Relaxed structures from a DFT study of these cases:
- interstitial N in Nb (Im-3m)
- interstitial N next to a vacancy of Nb in Nb (Im-3m)

They can include metastable forms and reference structures, such as a clean host or a free molecule. Learned potentials proposed many of the starting structures, and made any amorphous part.

A periodic cell (1 N and 216 Nb atoms), relaxed in r2SCAN:
217
Lattice="-9.9131 9.9131 9.9131 9.9131 -9.9131 9.9131 9.9131 9.9131 -9.9131" pbc="T T T"
Nb 8.256 8.256 -8.256
Nb 9.874 9.874 -6.527
Nb 11.565 8.244 -4.928
Nb 8.255 8.255 -4.948
Nb 8.244 11.565 -4.928
Nb 6.615 3.305 -3.3
Nb 16.516 3.305 -3.3
Nb 3.305 6.615 -3.3
Nb 6.611 6.611 -3.302
Nb 9.919 6.596 -3.305
Nb 13.212 6.596 -3.305
Nb 6.596 9.919 -3.305
Nb 9.9 9.9 -3.26
Nb 6.596 13.212 -3.305
Nb 3.305 16.516 -3.3
Nb 11.565 1.652 -1.654
Nb 11.565 4.942 -1.652
Nb 4.961 4.961 -1.657
Nb 8.259 8.259 -1.653
Nb 1.652 11.565 -1.654
Nb 4.942 11.565 -1.652
Nb 8.244 1.652 -1.64
Nb 14.887 1.652 -1.64
Nb 8.258 4.952 -1.649
Nb 14.873 4.952 -1.649
Nb 1.652 8.244 -1.64
Nb 11.565 8.24 -1.639
Nb 4.952 8.258 -1.649
Nb 8.24 11.565 -1.639
Nb 1.652 14.887 -1.64
Nb 4.952 14.873 -1.649
Nb 9.908 0.008 0
Nb 13.222 0.008 0
Nb 0.08 0.08 0
Nb 3.225 0.08 0
N 1.652 1.652 0
Nb 0.08 3.225 0
Nb 3.225 3.225 0
Nb 6.574 3.311 0
Nb 9.908 3.296 0
Nb 13.222 3.296 0
Nb 3.311 6.574 0
Nb 6.61 6.61 0
Nb 9.912 6.594 0
Nb 13.219 6.594 0
Nb 0.008 9.908 0
Nb 3.296 9.908 0
Nb 6.594 9.912 0
Nb 9.906 9.906 0
Nb 0.008 13.222 0
Nb 3.296 13.222 0
Nb 6.594 13.219 0
Nb 8.258 -1.647 1.649
Nb 14.873 -1.647 1.649
Nb 8.244 1.652 1.64
Nb 14.887 1.652 1.64
Nb 8.258 4.952 1.649
Nb 14.873 4.952 1.649
Nb 1.652 8.244 1.64
Nb 11.565 8.24 1.639
Nb -1.647 8.258 1.649
Nb 4.952 8.258 1.649
Nb 8.24 11.565 1.639
Nb -1.647 14.873 1.649
Nb 1.652 14.887 1.64
Nb 4.952 14.873 1.649
Nb 4.961 -1.657 1.657
Nb 1.652 -1.65 1.674
Nb 11.565 -1.638 1.652
Nb -1.65 1.652 1.674
Nb 4.954 1.652 1.674
Nb 11.565 1.652 1.654
Nb 11.565 4.942 1.652
Nb -1.657 4.961 1.657
Nb 1.652 4.954 1.674
Nb 4.961 4.961 1.657
Nb 8.259 8.259 1.653
Nb -1.638 11.565 1.652
Nb 1.652 11.565 1.654
Nb 4.942 11.565 1.652
Nb 1.652 1.652 2.042
Nb 9.919 -3.291 3.305
Nb 13.212 -3.291 3.305
Nb 6.615 -0.001 3.3
Nb 9.912 0.004 3.303
Nb 13.218 0.004 3.303
Nb 16.516 -0.001 3.3
Nb 6.615 3.305 3.3
Nb 9.912 3.301 3.303
Nb 13.218 3.301 3.303
Nb 16.516 3.305 3.3
Nb -0.001 6.615 3.3
Nb 3.305 6.615 3.3
Nb 6.611 6.611 3.302
Nb 9.919 6.596 3.305
Nb 13.212 6.596 3.305
Nb -3.291 9.919 3.305
Nb 0.004 9.912 3.303
Nb 3.301 9.912 3.303
Nb 6.596 9.919 3.305
Nb 9.9 9.9 3.26
Nb -3.291 13.212 3.305
Nb 0.004 13.218 3.303
Nb 3.301 13.218 3.303
Nb 6.596 13.212 3.305
Nb -0.001 16.516 3.3
Nb 3.305 16.516 3.3
Nb 3.344 -0.039 3.386
Nb -0.039 3.344 3.386
Nb 3.344 3.344 3.386
Nb 11.565 8.244 4.928
Nb 8.255 8.255 4.948
Nb 8.244 11.565 4.928
Nb 4.963 -1.659 4.965
Nb 8.266 -1.648 4.957
Nb 11.565 -1.642 4.963
Nb 14.865 -1.648 4.957
Nb 4.973 1.652 4.985
Nb 8.271 1.652 4.95
Nb 11.565 1.652 4.957
Nb 14.86 1.652 4.95
Nb 11.565 4.947 4.963
Nb -1.659 4.963 4.965
Nb 1.652 4.973 4.985
Nb 4.963 4.963 4.965
Nb 8.266 4.952 4.957
Nb 14.865 4.952 4.957
Nb -1.648 8.266 4.957
Nb 1.652 8.271 4.95
Nb 4.952 8.266 4.957
Nb -1.642 11.565 4.963
Nb 1.652 11.565 4.957
Nb 4.947 11.565 4.963
Nb -1.648 14.865 4.957
Nb 1.652 14.86 4.95
Nb 4.952 14.865 4.957
Nb 1.652 1.652 5.075
Nb 9.874 9.874 6.527
Nb 6.607 -3.302 6.611
Nb 9.913 -3.298 6.613
Nb 6.622 0.006 6.608
Nb 9.917 -0.001 6.61
Nb 13.214 -0.001 6.61
Nb 6.622 3.299 6.608
Nb 9.917 3.305 6.61
Nb 13.214 3.305 6.61
Nb -3.302 6.607 6.611
Nb 0.006 6.622 6.608
Nb 3.299 6.622 6.608
Nb 6.607 6.607 6.611
Nb 9.913 6.602 6.613
Nb -3.298 9.913 6.613
Nb -0.001 9.917 6.61
Nb 3.305 9.917 6.61
Nb 6.602 9.913 6.613
Nb -0.001 13.214 6.61
Nb 3.305 13.214 6.61
Nb 3.317 -0.013 6.653
Nb -0.013 3.317 6.653
Nb 3.317 3.317 6.653
Nb 11.565 -4.959 8.239
Nb -4.959 11.565 8.239
Nb 8.256 -4.952 8.256
Nb 4.959 -1.654 8.26
Nb 8.266 -1.655 8.264
Nb 1.652 1.652 8.283
Nb 4.977 1.652 8.274
Nb 8.275 1.652 8.261
Nb -1.654 4.959 8.26
Nb 1.652 4.977 8.274
Nb 4.959 4.959 8.26
Nb 8.266 4.96 8.264
Nb -4.952 8.256 8.256
Nb -1.655 8.266 8.264
Nb 1.652 8.275 8.261
Nb 4.96 8.266 8.264
Nb 8.256 8.256 8.256
Nb 6.644 -6.602 9.913
Nb 6.607 -3.303 9.913
Nb 9.907 -3.339 9.913
Nb 3.311 -0.007 9.913
Nb 6.623 -0.001 9.913
Nb -0.007 3.311 9.913
Nb 3.311 3.311 9.913
Nb 6.623 3.306 9.913
Nb -6.602 6.644 9.913
Nb -3.303 6.607 9.913
Nb -0.001 6.623 9.913
Nb 3.306 6.623 9.913
Nb 6.607 6.607 9.913
Nb 9.907 6.644 9.913
Nb -3.339 9.907 9.913
Nb 6.644 9.907 9.913
Nb 1.652 1.652 11.543
Nb 4.959 -1.654 11.566
Nb 4.977 1.652 11.552
Nb -1.654 4.959 11.566
Nb 1.652 4.977 11.552
Nb 4.959 4.959 11.566
Nb 6.607 -3.302 13.215
Nb 3.317 -0.013 13.173
Nb -0.013 3.317 13.173
Nb 3.317 3.317 13.173
Nb -3.302 6.607 13.215
Nb 6.607 6.607 13.215
Nb 1.652 1.652 14.751
Nb 4.973 1.652 14.841
Nb 1.652 4.973 14.841
Nb 4.963 -1.659 14.861
Nb -1.659 4.963 14.861
Nb 4.963 4.963 14.861
Nb 3.344 -0.039 16.441
Nb -0.039 3.344 16.441
Nb 3.344 3.344 16.441
Nb 1.652 1.652 17.784
Nb 1.652 -1.65 18.152
Nb -1.65 1.652 18.152

A periodic cell (1 N and 215 Nb atoms), relaxed in r2SCAN:
216
Lattice="-9.9131 9.9131 9.9131 9.9131 -9.9131 9.9131 9.9131 9.9131 -9.9131" pbc="T T T"
Nb 9.913 6.629 -6.628
Nb 6.629 9.876 -6.629
Nb 6.605 13.193 -6.605
Nb 4.956 8.236 -4.956
Nb 8.252 8.243 -4.98
Nb 11.574 8.243 -4.98
Nb 4.959 11.537 -4.959
Nb 8.251 11.557 -5
Nb 4.951 14.845 -4.951
Nb 9.913 3.305 -3.296
Nb 3.311 6.598 -3.311
Nb 6.614 6.594 -3.305
Nb 9.913 6.618 -3.315
Nb 13.212 6.594 -3.305
Nb 3.303 9.907 -3.303
Nb 6.617 9.899 -3.317
Nb 3.303 13.215 -3.303
Nb 6.611 13.199 -3.313
Nb 3.304 16.509 -3.304
Nb 4.965 4.94 -1.653
Nb 14.861 4.94 -1.653
Nb 1.699 5.024 -1.699
Nb 8.261 4.956 -1.654
Nb 11.565 4.956 -1.654
Nb 1.665 8.306 -1.665
Nb 8.265 8.265 -1.655
Nb 1.656 11.581 -1.656
Nb 4.965 11.567 -1.655
Nb 1.66 14.886 -1.66
Nb 8.258 1.654 -1.648
Nb 11.568 1.654 -1.648
Nb 4.97 8.256 -1.649
Nb 4.955 14.869 -1.648
Nb 1.609 18.215 -1.609
Nb 1.499 1.612 -1.499
Nb 3.337 0.002 0
Nb 6.589 0.006 0
Nb 9.913 0.008 0
Nb 13.237 0.006 0
Nb 16.489 0.002 0
N 0 1.638 0
Nb 3.288 3.32 0
Nb 6.589 3.289 0
Nb 9.913 3.316 0
Nb 13.238 3.289 0
Nb 0 3.761 0
Nb 3.323 6.633 0
Nb 6.624 6.608 0
Nb 9.913 6.615 0
Nb 13.202 6.608 0
Nb 0 6.73 0
Nb 0 9.946 0
Nb 3.323 9.932 0
Nb 6.618 9.915 0
Nb 0 13.223 0
Nb 3.307 13.231 0
Nb 0 16.481 0
Nb -1.499 1.612 1.499
Nb 1.499 1.612 1.499
Nb 8.258 -1.649 1.648
Nb 11.568 -1.649 1.648
Nb 8.258 1.654 1.648
Nb 11.568 1.654 1.648
Nb 4.97 8.256 1.649
Nb 4.955 14.869 1.648
Nb -1.609 18.215 1.609
Nb 1.609 18.215 1.609
Nb 4.913 1.643 1.662
Nb 14.913 1.643 1.662
Nb 4.965 4.94 1.653
Nb 14.861 4.94 1.653
Nb -1.699 5.024 1.699
Nb 1.699 5.024 1.699
Nb 8.261 4.956 1.654
Nb 11.565 4.956 1.654
Nb -1.665 8.306 1.665
Nb 1.665 8.306 1.665
Nb 8.265 8.265 1.655
Nb -1.656 11.581 1.656
Nb 1.656 11.581 1.656
Nb 4.965 11.567 1.655
Nb -1.66 14.886 1.66
Nb 1.66 14.886 1.66
Nb 0 0.002 3.337
Nb 3.284 -0.037 3.284
Nb 6.597 -0.014 3.296
Nb 9.913 0.002 3.295
Nb 13.23 -0.014 3.296
Nb 0 3.32 3.288
Nb 3.308 3.28 3.308
Nb 6.6 3.286 3.302
Nb 9.913 3.305 3.296
Nb 13.226 3.286 3.302
Nb -3.311 6.598 3.311
Nb 0 6.633 3.323
Nb 3.311 6.598 3.311
Nb 6.614 6.594 3.305
Nb 9.913 6.618 3.315
Nb 13.212 6.594 3.305
Nb -3.303 9.907 3.303
Nb 0 9.932 3.323
Nb 3.303 9.907 3.303
Nb 6.617 9.899 3.317
Nb -3.303 13.215 3.303
Nb 0 13.231 3.307
Nb 3.303 13.215 3.303
Nb 6.611 13.199 3.313
Nb -3.304 16.509 3.304
Nb 3.304 16.509 3.304
Nb 8.264 -1.657 4.943
Nb 11.562 -1.657 4.943
Nb 1.662 1.643 4.913
Nb 8.258 1.653 4.948
Nb 11.568 1.653 4.948
Nb 4.958 -1.677 4.958
Nb 4.954 1.624 4.954
Nb -1.653 4.94 4.965
Nb 1.653 4.94 4.965
Nb 4.962 4.931 4.962
Nb 8.265 4.956 4.958
Nb 11.562 4.956 4.958
Nb -4.956 8.236 4.956
Nb 4.956 8.236 4.956
Nb 8.252 8.243 4.98
Nb 11.574 8.243 4.98
Nb -1.649 8.256 4.97
Nb 1.649 8.256 4.97
Nb -4.959 11.537 4.959
Nb 4.959 11.537 4.959
Nb -1.655 11.567 4.965
Nb 1.655 11.567 4.965
Nb 8.251 11.557 5
Nb -4.951 14.845 4.951
Nb 4.951 14.845 4.951
Nb -1.648 14.869 4.955
Nb 1.648 14.869 4.955
Nb 9.913 -6.593 6.625
Nb 6.602 -3.315 6.602
Nb 9.913 -3.28 6.59
Nb 0 0.006 6.589
Nb 3.296 -0.014 6.597
Nb 6.61 -0.006 6.61
Nb 9.913 0.019 6.59
Nb 0 3.289 6.589
Nb 3.302 3.286 6.6
Nb 6.61 3.302 6.61
Nb 9.913 3.318 6.606
Nb -3.305 6.594 6.614
Nb 0 6.608 6.624
Nb 3.305 6.594 6.614
Nb 6.609 6.595 6.609
Nb 9.913 6.629 6.628
Nb -6.629 9.876 6.629
Nb -3.317 9.899 6.617
Nb 0 9.915 6.618
Nb 3.317 9.899 6.617
Nb 6.629 9.876 6.629
Nb -6.605 13.193 6.605
Nb -3.313 13.199 6.611
Nb 3.313 13.199 6.611
Nb 6.605 13.193 6.605
Nb 8.214 -4.889 8.214
Nb 8.248 -1.607 8.248
Nb 4.943 -1.657 8.264
Nb 1.648 -1.649 8.258
Nb -1.648 1.654 8.258
Nb 1.648 1.654 8.258
Nb 4.948 1.653 8.258
Nb 8.257 1.668 8.257
Nb -1.654 4.956 8.261
Nb 1.654 4.956 8.261
Nb 4.958 4.956 8.265
Nb 8.253 4.973 8.253
Nb -4.98 8.243 8.252
Nb 4.98 8.243 8.252
Nb -1.655 8.265 8.265
Nb 1.655 8.265 8.265
Nb 8.304 8.302 8.304
Nb -5 11.557 8.251
Nb 5 11.557 8.251
Nb 8.414 -8.301 8.414
Nb 6.625 -6.593 9.913
Nb 6.59 -3.28 9.913
Nb 0 0.008 9.913
Nb 3.295 0.002 9.913
Nb 6.59 0.019 9.913
Nb -3.296 3.305 9.913
Nb 0 3.316 9.913
Nb 3.296 3.305 9.913
Nb 6.606 3.318 9.913
Nb -6.628 6.629 9.913
Nb -3.315 6.618 9.913
Nb 0 6.615 9.913
Nb 3.315 6.618 9.913
Nb 6.628 6.629 9.913
Nb 4.943 -1.657 11.562
Nb 1.648 -1.649 11.568
Nb -1.648 1.654 11.568
Nb 1.648 1.654 11.568
Nb 4.948 1.653 11.568
Nb -1.654 4.956 11.565
Nb 1.654 4.956 11.565
Nb 4.958 4.956 11.562
Nb -4.98 8.243 11.574
Nb 4.98 8.243 11.574
Nb 0 0.006 13.237
Nb 3.296 -0.014 13.23
Nb 0 3.289 13.238
Nb 3.302 3.286 13.226
Nb -3.305 6.594 13.212
Nb 0 6.608 13.202
Nb 3.305 6.594 13.212
Nb 1.662 1.643 14.913
Nb -1.653 4.94 14.861
Nb 1.653 4.94 14.861
Nb 0 0.002 16.489
